Simulation summary

monoclinic MgCd3Zn4O8 (No. 6) (under uniaxial strain of +2.25% in the [001] direction) was studied in DFT (PBEsol), where its lattice parameter a equals 5.771 angstrom, its lattice constant b equals 3.321 angstrom, its c-axis lattice parameter equals 11.24 angstrom, its density equals 5.791 g/cm3, its ⟨dNN⟩ equals 2.020 angstrom and its d_min(O–first shell) equals 1.948 angstrom.